First-principles data

Formula; Space group; Case; Method; Remark; Result
TiN(001)/monoclinic ZrO₂(010)/TiN(001) capacitor with excess oxygen (5.5 atoms/nm²); -; "Zr atom (bonded to 6 O at 2.05 to 2.15 Å; 3.5 Å from the defect's centre; 3.4 Å into the monoclinic ZrO2(010) from the electrode's outer plane) at La on Zr's site (2.8 Å into the monoclinic ZrO2(010) from the electrode's outer plane) in a stack"; DFT (r2SCAN); "one small model of the interface; includes a wider rearrangement of the stack"; "topological (Bader) charge of Zr in the ground state 2.67 e; electron gain on the core-hole atom in bands within about 1 eV of the Fermi level 0.48"
encounter complex of Pt(CH₃)₂ and HCl en route to the oxidative-addition product PtH(CH₃)₂Cl in the gas phase; -; S = 0; ωB97X-D3(BJ); -; "ΔS(298 K, 1 bar) relative to separated reactants -112.0 J/(mol K); Hirshfeld charge of the first reactant fragment -0.16 e"
Al; Fm-3m; free-standing 2.99 nm thick (100) film, 15 atomic layers; PBEsol on rescaled r2SCAN geometries; not checked against measurements; "excess energy with respect to bulk at 0 K 0.073 eV per atom; excess energy per unit nominal surface area at 0 K 1.09 J/m²"
H₂ interstitial in amorphous In-Zn oxide with a cation ratio of In:Zn = 1:2; -; mean of void-adjacent sites; DD-PBE0; "a learned potential made the glass; not checked against measurements"; "lowest one-step dissociation barrier of H₂ to M–H and O–H (charge 0) 0.40 eV; E_mig of the lowest-barrier single jump of H₂ at q = 0 1.12 eV"
monoclinic (P21/c) ZrO2 with uncompensated vacancies on 1.56% of the O sites; -; stress-free, Zr32O63 cell; r2SCAN+rVV10; -; "effective coordination number of Zr 6.6; mean bond length around Zr 2.141 Å; effective coordination number of O 3.4; mean bond length around O 2.141 Å"
amorphous oxide with a metal composition of In:Ga:Zn = 1:3:6; -; "Ga atom (neighbours O at 1.83, 1.85 and 1.87 Å; nearest metal Zn at 3.01 Å; 1.8 Å from the defect) with the most spin in its sphere at an O vacancy (charge +1; the missing O was bonded to 1 Ga and 3 Zn; nearest metals Zn at 1.8 Å, Ga at 1.8 Å, Zn at 2.4 Å, Zn at 2.7 Å and Zn at 3.3 Å)"; HSE06 on r2SCAN geometries; "a learned potential made the glass; this form is never the stable one in HSE06"; "l = 0 component of the spin population in the atom's PAW augmentation sphere 0.077 electrons; spin-up minus spin-down p occupancy of the atom's PAW sphere 0.099 electrons; d spin density integrated over the atom's PAW sphere 0.009 electrons"
freestanding (111)-oriented HfO₂ thin film 5 cation layers thick, cut from the ferroelectric orthorhombic Pca2_1 phase; -; polar along c, each face carrying 1 HCl per 45 Å² surface cell; r2SCAN+rVV10; not checked against measurements; "effective coordination number (ECoN) of cation layer 1 from the positive polar face 6.0; effective coordination number (ECoN) of cation layer 2 from the positive polar face 6.6; effective coordination number (ECoN) of cation layer 3 from the positive polar face 6.6; effective coordination number (ECoN) of cation layer 4 from the positive polar face 6.5; effective coordination number (ECoN) of cation layer 5 from the positive polar face 6.0"
beta-Ga₂O₃; -; point defect Va(Ga), charge state -2, total spin 1/2, Ga site with CN = 4 (avg. Ga–O 1.84 Å), point group ≈ Cs; PBEsol on HSE06 geometries; the state is in doubt; "summed spin population Σρ(Ga) -0.02 electrons; summed spin population Σρ(O) 1.02 electrons"
a free-standing (010) film of 6 cation layers cut from antipolar orthorhombic (Pbca) Hf0.5Zr0.5O2; -; indexed on a 10.0 × 5.2 × 5.1 Å cell, Hf and Zr in alternate planes, at +1.5% biaxial strain, bare; r2SCAN+rVV10; not checked against measurements; "effective coordination number (ECN) in cation layer 1, counting from the face with higher E_vac 5.0; effective coordination number (ECN) in cation layer 2, counting from the face with higher E_vac 6.8; effective coordination number (ECN) in cation layer 3, counting from the face with higher E_vac 6.8; effective coordination number (ECN) in cation layer 4, counting from the face with higher E_vac 6.8; effective coordination number (ECN) in cation layer 5, counting from the face with higher E_vac 6.7; effective coordination number (ECN) in cation layer 6, counting from the face with higher E_vac 5.1"
hydroxylated α-cristobalite SiO₂(101) (single silanols, 4.9 OH/nm²); -; loss peak (mostly the symmetric C-H stretch of CH3 bonded to N) in the infrared difference spectrum (after less before, reacting groups only, field normal to the surface, 20 cm-1 line width) of the step O-Hf(C5H5)(NMe2)2* → O-HfH(C5H5)(NMe2)* + MeN=CH2 (earlier: HfCp(NMe2)3 binds at O-H and loses NMe2 as HNMe2), computational cell 1.6 nm² in area; r2SCAN+rVV10; "not checked against measurements; the product may have lower forms"; lost infrared intensity, normalised to one cell and quoted for a single line of matching height 21 km/mol
the reaction cyclo[C(CH3)CH2CH2CH2CH2]* → cyclo[C(CH3)CH2CH2CH2CH]* + H* on Si-terminated ZrSi2(021) (axes c < a < b); -; -; rev-vdW-DF2; this method missed its lab check; activation energy from the adsorbed reactant 1.29 eV
CoSi; P213; free-standing 0.66 nm thick (100) film, 12 atomic layers, both faces Co/Si-terminated and cut 0.87 Å above the next Co/Si layer; PBEsol on rescaled r2SCAN geometries; this method missed its lab check on elements' work functions; WF 4.65 eV
In-Ga-O in the amorphous phase (In:Ga at. ratio 1:2); -; "O atom (bonded to 2 In and 1 Ga; 2.90 Å from the defect) at an O vacancy (charge 0; the missing O was bonded to 4 In; nearest metals In at 1.9 Å, In at 2.1 Å, In at 2.2 Å, Ga at 3.3 Å and In at 3.6 Å)"; HSE06 on r2SCAN geometries; "such values missed their lab check; a learned potential made the glass"; ¹⁷O quadrupolar coupling constant C_Q 5.29 MHz
surface step BH₂OC(CF₃)(CHC(CF₃)(O))* → BHOC(CF₃)(CHC(CF₃)(O))* + H* on the Ru(0001) surface; -; -; r2SCAN+rVV10//rev-vdW-DF2; "the same calculation in rev-vdW-DF2 missed its lab check; DFT didn't follow the whole path"; "activation energy from the adsorbed reactant 0.09 eV; ETS − E(gas-phase reactant) -3.83 eV"
YIr3; R-3m; r2SCAN structure; r2SCAN + Boltzmann transport with a constant relaxation time; this method missed its lab check on Hall coefficients for a constant mean free path; "ordinary low-field Hall coefficient RH for B ∥ a at 295 K (negative for electrons) 2.57 ×10⁻¹⁰ m³/C; 295 K low-field ordinary Hall coefficient (B along c, electrons negative, holes positive) 2.79 ×10⁻¹⁰ m³/C; direction-averaged ordinary low-field Hall coefficient RH at 295 K (negative for electrons) 2.64 ×10⁻¹⁰ m³/C"
ZnTe; F-43m; interstitial Ni; hybrid DFT (HSE06); -; nearest-neighbour Ni–Te distance, charge state +1 2.56 Å